gaseous Au(PH3), name: (phosphine)gold | ωB97M-V//ωB97X-D3(BJ) | Au 6s contribution to the orbital occupied by the extra electron at the optimized anion geometry: 92 % | H 1s contribution to the orbital occupied by the extra electron at the optimized anion geometry: 4 % | root-mean-square radius of the excess electron's orbital at the optimized anion geometry: 2.1 Å
gaseous Au(OH), name: hydroxogold | ωB97M-V//ωB97X-D3(BJ) | Au 6s contribution to the orbital occupied by the extra electron at the optimized anion geometry: 62 % | O 2p contribution to the orbital occupied by the extra electron at the optimized anion geometry: 17 % | Au 5d contribution to the orbital occupied by the extra electron at the optimized anion geometry: 7 % | residual weight of the relaxed anion's extra-electron orbital after projecting out the occupied free-atom shells: 12 % | root-mean-square radius of the excess electron's orbital at the optimized anion geometry: 2.1 Å